Simulation summary

We ran r2SCAN on VNiRh₂ (R3̄m, rhombohedral) and found that its nearest neighbours (Ni–Rh) is 2.55 Å and its nearest neighbours (V–Rh) is 2.55 Å.
We ran r2SCAN on HfTiZn₂In (Amm2, orthorhombic) and found that its nearest neighbours (Zn–Zn) is 2.46 Å, its nearest neighbours (Zn–In) is 2.64 Å, its nearest neighbours (Ti–Zn) is 2.78 Å and its nearest neighbours (Hf–Zn) is 2.85 Å.
When Sc₆Cu₂Al (Immm, orthorhombic) is calculated with r2SCAN, the nearest neighbours (Cu–Cu) is 2.39 Å, the nearest neighbours (Sc–Cu) is 2.59 Å and the nearest neighbours (Sc–Al) is 2.86 Å.
When Ce₂TaNbN₆ (P2₁/c, monoclinic) is calculated with r2SCAN, the nearest neighbours (Nb–N) is 2.07 Å, the nearest neighbours (Ta–N) is 2.07 Å and the nearest neighbours (Ce–N) is 2.31 Å.
We ran r2SCAN on Sr₂PtGa₃Al₄ (P4̄m2, tetragonal) and found that its nearest neighbours (Ga–Al) is 2.54 Å, its nearest neighbours (Pt–Al) is 2.54 Å and its nearest neighbours (Sr–Ga) is 3.32 Å.
When Ti₃Mo₂Ga (Cmmm, orthorhombic) is calculated with r2SCAN, the nearest neighbours (Ti–Mo) is 2.68 Å and the nearest neighbours (Ti–Ga) is 2.69 Å.
We ran r²SCAN+rVV10 on RbNaTl₂Br₄ (P2/m, monoclinic) and found that its nearest neighbours (Na–Br) is 3.09 Å, its nearest neighbours (Tl–Br) is 3.24 Å and its nearest neighbours (Rb–Br) is 3.29 Å.
When ZnO (Pnma) is calculated with r2SCAN, the nearest neighbours (Zn–O) is 1.94 Å.
When CaRh₂In₂ (P4/mbm, tetragonal) is calculated with r2SCAN, the nearest neighbours (Rh–In) is 2.73 Å and the nearest neighbours (Ca–In) is 3.08 Å.
We ran r2SCAN on Cs2AuIF8 (Immm) and found that its nearest neighbours (Au–F) is 1.94 Å, its nearest neighbours (I–F) is 2.03 Å and its nearest neighbours (Cs–F) is 3.03 Å.
We ran r2SCAN on NbIrCuAl (F4̄3m, cubic) and found that its nearest neighbours (Ir–Al) is 2.67 Å, its nearest neighbours (Nb–Cu) is 2.67 Å and its nearest neighbours (Nb–Ir) is 2.67 Å.
We ran r2SCAN on LaMg₇Cu₅ (Imm2, orthorhombic) and found that its nearest neighbours (Cu–Cu) is 2.61 Å, its nearest neighbours (Mg–Cu) is 2.66 Å, its nearest neighbours (Mg–Mg) is 2.85 Å and its nearest neighbours (La–Mg) is 3.13 Å.